Calculations on In2Ga2As3Sb (Pm) (+1% biaxial strain in the (001) plane) with DFT-PBEsol yield an E(ε) − E(0) of 1.855 meV per atom and a half-trace of the in-plane stress tensor (compression negative) of 1.106 GPa.